Computed values

MnGeTeO6 in P312; r²SCAN+U; density 5.71 g/cm³; energy above competing phases 0 meV/atom
Mg2HfTi2CN4 in R-3m; r²SCAN; energy of formation -1.45 eV/atom
CuHgI3 in C2221; r²SCAN+rVV10; bulk modulus 21 GPa
CaCo2Si2 in I4/mmm, non-spin-polarized; r²SCAN; density 4.81 g/cm³; cohesive energy 4.72 eV/atom; states at Fermi level 0.323 per eV per atom